Calculated properties

A Ti substitutional on Ga in 3C-gallium monophosphide (charge 0, spin 1/2, about D2 symmetry, nucleus: Ga with 4 P at 2.36 to 2.37 Å, 3.88 Å from the atom with the most spin, mean of 4 alike) was studied in PBEsol on HSE06 geometries (remark: another electronic state than HSE06's; the isotropic part lacks core polarization), where its isotropic hf interaction constant a of ⁶⁹Ga equals 93.0 MHz and its anisotropic part (A∥ − a_iso)/2 of the ⁶⁹Ga hyperfine interaction equals 1.98 MHz.